Crystal	Space group	Case	Functional	Remark	Q at fixed vacancy concentration [eV]
NbN	P-6m2	Hf migration by the vacancy mechanism, on Nb's site, paired with a vacancy of Nb	RPBE on r²SCAN geometries	the same calculation in r2SCAN missed its lab check	2.61
ScAl	Pm-3m	Co migration by the vacancy mechanism, on Al's site, paired with a vacancy of Al	PBEsol on r²SCAN geometries	the same calculation in r2SCAN missed its lab check; the whole cell distorts, so it may depend on the cell's size; an upper bound	2.38
Ni2Al3	#164	tin diffusion by exchange with a vacancy, from substitutional Sn on the Ni sublattice plus an Ni vacancy, the most stable pair having Sn on an Al site	optB86b-vdW on r²SCAN geometries	the same calculation in r2SCAN missed its lab check; an upper bound	1.28
tungsten carbide	#187	cadmium diffusion by exchange with a vacancy, on the C sublattice, in a pair with one C vacancy	optB86b-vdW on r²SCAN geometries	the same calculation in r2SCAN missed its lab check; an upper bound	2.41
CoSi2	Fm-3m	Ga migration by the vacancy mechanism, on Si's site, paired with a vacancy of Si	optB86b-vdW on r²SCAN geometries	the same calculation in r2SCAN missed its lab check; a structure wasn't relaxed in its final electronic state; a saddle isn't fully relaxed; an upper bound	1.46
RhSi	Pnma	Au migration by the vacancy mechanism, on Si's site, paired with a vacancy of Si, axes b < a < c	DFT (r2SCAN)	this method missed its lab check	0.25
RuSi	Pm-3m	Cd migration by the vacancy mechanism, on Si's site, paired with a vacancy of Si	RPBE on r²SCAN geometries	the same calculation in r2SCAN missed its lab check; may not be converged with the cell's size	2.02
nickel disilicide	#225	zinc diffusion by exchange with a vacancy, on the Si sublattice, in a pair with one Si vacancy	RPBE on r²SCAN geometries	the same calculation in r2SCAN missed its lab check; an upper bound	1.40
iridium monosilicide	#62	titanium diffusion by exchange with a vacancy, at an Ir lattice site with a paired Ir vacancy, cell axes ordered b < a < c	RPBE on r²SCAN geometries	the same calculation in r2SCAN missed its lab check; an upper bound	2.74
W2C	P-31m	Zn migration by the vacancy mechanism, on W's site, paired with a vacancy of W	optB86b-vdW on r²SCAN geometries	the same calculation in r2SCAN missed its lab check	2.62
NbSi2	P6222	Pt migration by the vacancy mechanism, on Si's site, paired with a vacancy of Si	PBEsol on r²SCAN geometries	the same calculation in r2SCAN missed its lab check	0.59
Ta2C	P-3m1	Zn migration by the vacancy mechanism, on Ta's site, paired with a vacancy of Ta	DFT (r2SCAN)	this method missed its lab check	2.83